compound, system, theory, remark, segregation energy from a substitutional site in bulk Cu (negative if bound) (most stable site) [eV]
Mn at the Σ5 (001) twist boundary in face-centred cubic Cu, 1 solute atom per 0.64 nm², DFT-r2SCAN, this method missed its lab check, -0.24